DFT results

[PET-OMat-S (machine-learned potential)] Al5 Ir1 Ti2 in C2/m, no. 12: bulk modulus = 126 GPa
[PET-OMat-S (machine-learned potential)] Cu7 La3 Pd2 in R-3m, no. 166: bulk modulus = 89 GPa
[SevenNet-l3i5 (machine-learned potential)] Cu1 Pd7 in I4/mmm, no. 139: bulk modulus = 158 GPa
[PET-OMat-S (machine-learned potential)] Ga2Al3PAs4 in Imm2: bulk modulus = 67 GPa
[DFT (PBEsol)] Mo2 Ni1 Rh1 in P4/mmm, no. 123: bulk modulus = 278 GPa
[DFT (PBEsol)] Hg2 S1 Sn1 Te2 in P3m1, no. 156: bulk modulus = 34 GPa
[PET-OMat-S (machine-learned potential)] Ru5Au in P4/mmm, on the lattice of Pt5Au: bulk modulus = 152 GPa
[PET-OMAD-S (machine-learned potential)] In2 S1 Te2 in Imm2, no. 44: bulk modulus = 21 GPa
[rev-vdW-DF2] Cl2 Sr1 in R-3m, no. 166: bulk modulus = 19 GPa [experiment: Cl2 Sr1 (fluorite, Fm-3m): bulk modulus = 33.5 GPa (300 K, adiabatic, from single-crystal constants, pulse ultrasonic elastic constants)]
[SevenNet-l3i5 (machine-learned potential)] Ba2 O9 Sr1 Ti3 in Cm, no. 8: bulk modulus = 102 GPa
[MACE-MPA-0 (machine-learned potential)] Pd12 Ta1 Ti1 V2 in I4/mmm, no. 139: bulk modulus = 187 GPa
[PET-OMat-S (machine-learned potential)] MnPtS2 in R-3m: bulk modulus = 96 GPa
[DFT (PBEsol)] Fr4AgBr3 in Cmmm: bulk modulus = 11 GPa
[MACE-MPA-0 (machine-learned potential)] Au1 Cu2 In1 Sn4 in P-3m1, no. 164: bulk modulus = 57 GPa
[PET-OMat-S (machine-learned potential)] Co1 Ta2 W2 in I4/mmm, no. 139, with the lattice vectors of Ta2W2Ru: bulk modulus = 198 GPa
[r2SCAN meta-GGA] Ti2Cu2WRu3 in P4mm, on the lattice of Ta2Ti2WRu3: bulk modulus = 86 GPa
[SevenNet-l3i5 (machine-learned potential)] Cu1 Nb6 Ni1 in Pm-3, no. 200: bulk modulus = 176 GPa
[DFT-LDA] Ca8 Co1 in Fm-3m, no. 225: bulk modulus = 23 GPa
[PET-OMat-S (machine-learned potential)] Co1 P1 Ti1 in F-43m, no. 216: bulk modulus = 183 GPa
[MACE-MPA-0 (machine-learned potential)] Ba1 K1 O6 Ta2 in Fm-3m, no. 225: bulk modulus = 168 GPa
[r2SCAN meta-GGA] Lu1 Sc1 Si2 in Amm2, no. 38: bulk modulus = 104 GPa
[PET-OMat-S (machine-learned potential)] B1 Cd2 F1 O3 in R-3c, no. 167: bulk modulus = 62 GPa
[DFT (PBEsol)] C3 Nb2 Ti2 in R-3m, no. 166: bulk modulus = 213 GPa
[r2SCAN meta-GGA] Si1 Te4 Zn2 in I-42m, no. 121: bulk modulus = 34 GPa
[HSE06+D3(BJ)] R-Nb2O5: bulk modulus = 171 GPa
[DFT (PBEsol)] Mn2NiGe in P4/mmm: bulk modulus = 172 GPa
[MACE-MPA-0 (machine-learned potential)] Ce2 Ge1 Rh1 in P21/m, no. 11: bulk modulus = 69 GPa
[MACE-MPA-0+D3(BJ) (machine-learned potential)] Cl6 Na1 Sb1 Sr1 in P312, no. 149, with the lattice vectors of NaCaSbCl6: bulk modulus = 27 GPa
[PET-OMat-S (machine-learned potential)] MgMnTeO6 in P312 (remark: not the ground state): bulk modulus = 117 GPa
[rVV10] La3 S4 in R-3m, no. 166: bulk modulus = 38 GPa [experiment: La3 S4 (I-43d): bulk modulus = 74 GPa]
[DFT (PBEsol)] Ba2CaSb2 in P-3m1: bulk modulus = 29 GPa
[PET-OMat-S (machine-learned potential)] Ni4 Ti3 in I4/mmm, no. 139: bulk modulus = 152 GPa